Task: estimate the DFT-HSE06 result for Ti on Hf's site next to interstitial H in HfO2 (space group Pca21) (charge -3, spin 1, about C1 symmetry, nucleus: O with 3 Hf at 2.04 to 2.32 Å, 1 H at 2.15 Å and 1 Ti at 2.25 Å, 2.25 Å from the atom with the most spin) (remark: the electron may be partly the host's own).
Answer: integrated p spin density inside the atomic PAW sphere -0.001 electrons

Q: What does ωB97M-V/SMD//B3LYP-D4 give for the aqueous oxidation of the Si-Si bond of SiH3-SiH3 (a cluster model of silicon) by H2O2 (6 further explicit waters, etchant at 1 mol/L, multistep oxidation) (remark: this method missed its lab check)?
A: The largest free energy barrier at 25 °C measured from the reactants or any preceding minimum is 129.3 kJ mol⁻¹, the log10(k_Eyring/s⁻¹) per bond at 25 °C with 1 mol/L etchant is -9.9 and the log10 k_Eyring (second order, per bond, k in L mol⁻¹ s⁻¹, dilute limit, 25 °C) is -9.9.

Task: estimate the DFT-r2SCAN result for B substituting for Si paired with N on the O site in sinoite (Si2N2O) (charge +2, C1 symmetry, atom: the defect's N, with 1 N and 1 B as neighbours) (remark: the ground state's spin is unsure).
Answer: bond angle θ(N-N-B) 113 °

Task: estimate the RPBE//rev-vdW-DF2 result for Rh(EtCp)(chd) adsorbed on Rh(211) precovered with 7.3 CO per nm² (1.78 nm² cell, chd: 1,3-cyclohexadiene) (remark: the same calculation in rev-vdW-DF2 missed its lab check on clean surfaces; an adsorbate's ring lies on the surface, and has nearly left its metal; it binds differently on the clean surface).
Answer: ΔE_ads relative to the clean surface (positive = weaker adsorption) 1.41 eV

Q: What does r2SCAN+rVV10 give for an orthorhombic (Pca2_1) Hf0.5Zr0.5O2(001) ferroelectric capacitor with Mo(110) electrodes at zero bias (8 cation planes thick, ordered alloy, bcc Mo strained to fit the film, abrupt single-domain model, polarization counted from cubic fluorite, with Zn in place of all the outermost cations and 1 O removed for each outermost cation at its top interface, polarized toward the top interface) (remark: the same calculation in HSE06 missed its lab check; the film became distorted at an interface)?
A: The n-type SBH (polarization away from the interface) is 1.63 eV, the Φn (P pointing toward the interface) is 1.68 eV, the hole barrier height for polarization directed away from the interface is 2.94 eV and the hole injection barrier at the electrode to which the polarization points is 2.89 eV.

Q: What does HSE06 (partly with r2SCAN force constants) + T-matrix give for Sb substituting for B in c-BN (net charge: +1, unpaired electrons: 1) (remark: not checked against measurements; the defect's scattering is probably a little low; a charged defect's resonance can depend on the cell's size; leaves out scattering by the defect's spin or reorientation; from a small supercell, whose images affect the defect strongly)?
A: The lowest resonance frequency of phonon scattering from scattering phase shifts, sharp and broad resonances alike is 5.5 THz.

Task: estimate the ωB97M-V/SMD//B3LYP-D4 with 12 explicit outer waters plus a DLPNO-CCSD(T) correction found without them result for the formation of [CrO2(C4H5O6)(OH)] and H2O from [CrO2(OH)2] and C4H6O6 in aqueous solution (ligand, in any protonation state: L-tartrate) (remark: not checked against measurements, and ωB97M-V/SMD's mean absolute error on binding constants is 2.5 log units; a large T1 diagnostic; a species often fell apart among outer waters).
Answer: log_10 K (25 °C) 2.9

Task: estimate the r2SCAN on HSE06 geometries result for Hf substituting for Al paired with the N self-interstitial in 2H-AlN (charge +1, spin 1/2, about C1 symmetry, nucleus: Al with 4 N at 1.80 to 1.86 Å, 1.8 Å from the atom with the most spin).
Answer: ²⁷Al CQ 5.52 MHz and atomic spin population (Voronoi partitioning) 0.006 electrons

Q: What does rev-vdW-DF2 give for an ordered monolayer of the alkene C12H7F17 (Si-H* + R-CH=CH2 → Si-CH2CH2R*, R = 1H,1H,2H,2H-perfluorodecyl) on H-passivated Si(110) surface with one H per top-layer Si (surface density 3.19 molecules per nm², 2 in each cell) (remark: this kind of calculation missed its lab check; such tilts were far too large)?
A: The mean chain tilt from the substrate normal is 36.5 °.

Task: estimate the PBEsol on HSE06 geometries result for Cr substituting for Ge in tetragonal GeO2 (charge -1, spin 3/2, about D2h symmetry, nucleus: Ge with 6 O at 1.84 to 1.92 Å, 2.86 Å from the atom with the most spin, mean of 2 alike) (remark: the isotropic part lacks core polarization).
Answer: isotropic ⁷³Ge hyperfine constant -10.5 MHz and anisotropic ⁷³Ge hyperfine coupling constant b (A∥ = a + 2b) -0.16 MHz

Task: estimate the r2SCAN+rVV10 result for the etch step *ReCl2 + *Cl → ReCl3(g) (the Re is an adatom, and takes Cl from the terrace) on Re(0001) with 3.8 Cl/nm² on the terrace (1.05 nm² surface cell) (remark: not checked against measurements; a lower path may exist; the products lie above the transition state; the saddle covers only part of the step; the saddle may be that of another motion).
Answer: kinetic barrier 0.47 eV

Task: estimate the G0W0@ωB97X-D3(BJ)//ωB97X-D3(BJ) result for gaseous W(NO) (name: nitrosyltungsten) (remark: not checked against measurements; a ground state's spin is unsure; spin-contaminated).
Answer: electron binding energy of occupied level 1, numbered downward from the highest with degenerate levels taken together 8.0 eV, electron binding energy of occupied level 2, numbered downward from the highest with degenerate levels taken together 8.2 eV, electron binding energy of occupied level 3, numbered downward from the highest with degenerate levels taken together 8.4 eV, electron binding energy of occupied level 4, numbered downward from the highest with degenerate levels taken together 8.7 eV, electron binding energy of occupied level 5, numbered downward from the highest with degenerate levels taken together 13.9 eV and electron binding energy of occupied level 6, numbered downward from the highest with degenerate levels taken together 14.9 eV

Task: estimate the transition-state theory on RPBE with PBEsol's prefactor result for a single W atom adsorbed on the Pt(111) surface at a biaxial tensile strain of 3% (remark: not checked against measurements; the adatom is metastable, as it's lower once it enters or rearranges the surface).
Answer: surface-diffusion hop rate per path, lowest-barrier direction, 25 °C 4000 s⁻¹, surface-diffusion hop rate per path, lowest-barrier direction, 100 °C 260000 s⁻¹, surface-diffusion hop rate per path, lowest-barrier direction, 250 °C 3e+07 s⁻¹ and surface-diffusion hop rate per path, lowest-barrier direction, 400 °C 4.3e+08 s⁻¹

Q: What does HISS give for S on As's site next to a vacancy of Ga in zinc-blende GaAs (space group F-43m) (net spin 2 μB at charge 0 and 1 μB at charge -1) (remark: the spin is unsure; such values missed their lab check)?
A: The classical (Franck-Condon) emission energy for radiative electron capture at charge 0 is 0.98 eV, the vertical defect-to-conduction-band transition energy, initial charge -1 is 1.57 eV, the vertical PL energy, valence band hole captured by the defect at q = -1 is 0.15 eV and the vertical valence-band-to-defect transition energy, initial charge 0 is 0.73 eV.

Q: What does PBEsol on r2SCAN geometries give for Sb substituting for Al in AuAl2 (space group Fm-3m, #225) (remark: not checked against measurements)?
A: The heat of solution of antimony (references: bulk Sb and bulk Al) is 1.24 eV.

Q: What does PBEsol on rescaled r2SCAN geometries give for a free-standing (111) slab, 0.71 nm thick, of Al3Sc (space group Pm-3m, #221) (3 atomic layers thick, top surface covered by an ordered fluorine overlayer at 3.5 atoms nm⁻², T = 300 K, current ∥ [10-1]) (remark: not checked against measurements; very sensitive to the Fermi level; for the clean film: very sensitive to the Fermi level)?
A: The G_bal/G_bal,clean along the same crystal direction is 0.953.

Q: What does RPBE give for a single Co adatom on Cu(100) with a quarter monolayer of C (remark: the same calculation in r2SCAN+rVV10 missed its lab check on metal adatoms; the added element's arrangement is assumed)?
A: The adsorption energy relative to the free atom (negative = bound) is -2.787 eV.

Q: What does ωB97M-V/SMD//B3LYP-D4 give for the cleavage of the Si–O bond in Si(CH2Cl)(CH3)2-OSiH3 (a model cluster for a silylated oxide or low-k dielectric) by aqueous OH⁻ (3 additional explicit water molecules, 1 M etchant, associative mechanism) (remark: this method missed its lab check)?
A: The gas-phase electronic energy component of the Gibbs free energy of activation at 25 °C is -76.2 kJ mol⁻¹, the continuum solvation contribution to the Gibbs energy of activation at 25 °C is 70.3 kJ mol⁻¹, the zero-point energy contribution to the Gibbs free energy of activation at 25 °C is 11.4 kJ mol⁻¹, the thermal enthalpy contribution to the Gibbs free energy of activation at 25 °C is -3.1 kJ mol⁻¹ and the −TΔ‡S (25 °C) is 61.2 kJ mol⁻¹.

Task: estimate the HSE06-D3(BJ)//r2SCAN+rVV10 result for the reaction O-Mn(iPr-amd)* + NH3 → O-Mn(NH2)* + HiPr-amd (co-reactant's ligand exchange; following O-H* + Mn(iPr-amd)2 → O-Mn(iPr-amd)* + HiPr-amd; the grafted Mn is bonded to one O and one OH of the surface; iPr-amd = N,N'-diisopropylacetamidinato) on SiO2(101) surface (α-cristobalite) bearing 4.9 OH/nm² as single silanols (1.63 nm² surface cell) (remark: r2SCAN+rVV10 missed its lab check on barriers; a barrierless path may exist).
Answer: activation barrier relative to the adsorbed state 0.95 eV, apparent activation energy (TS relative to the separated reactants) 0.09 eV and ΔE‡_rev (adsorbed products) 0.04 eV

Q: What does RPBE on r2SCAN geometries give for one impact of a neutral 35 eV Ar atom on rearranged form of amorphous Al2O3 with F (incident along the normal, aimed at a point 0.1 Å from the highest atom, which is F, on a line that passes 0.07 Å from F 1.3 Å above the top and 0.98 Å from Al at the top, slab at 0 K) (remark: not checked against measurements; one trajectory, not a mean; a learned potential made the glass)?
A: The net impact-induced energy change after slab relaxation, counting departed species at rest and taking the unimpacted slab plus free projectile as zero is 1.66 eV.

Task: estimate the binary-encounter-Bethe (BEB) theory on G0W0 levels//ωB97X-D3(BJ) result for gaseous InMe(OtBu) (name: (tert-butoxo)(methyl)indium) (remark: not checked against measurements).
Answer: incident electron energy at maximum ionization cross section 74 eV

Q: What does PBEsol at r2SCAN's lattice give for O substituting for P paired with Si substituting for In in zinc-blende InP (space group F-43m, #216) (Cs-symmetric defect, net charge 0)?
A: The Si–O bond length at the defect (64-site supercell, single k-point) is 1.636 Å.

Q: What does LAK on r2SCAN geometries give for an O atom (bonded to 2 In, 1 Ga and 1 Zn at 1.93 to 2.21 Å) in a-In–Ga–Zn–O with cation ratio In:Ga:Zn = 3:2:1 (defect-free, melt-quenched sample 5) (remark: such values missed their lab check; a learned potential made the glass)?
A: The ¹⁷O quadrupole coupling constant (C_Q) is 2.71 MHz.

Task: estimate the r2SCAN+rVV10 result for one Kr atom in amorphous LaAlO3 (at one cell's lowest site, centred 2.11 Å from the nearest atom of the undisturbed glass, closest contact Kr to O 2.89 Å, at rest) (remark: a learned potential made the glass; bonds of the glass change; counted from a lower form of the glass).
Answer: Kr Bader charge -0.01 e, maximum displacement magnitude among the glass matrix atoms 1.30 Å and glass-network distortion energy ΔE_dist 0.48 eV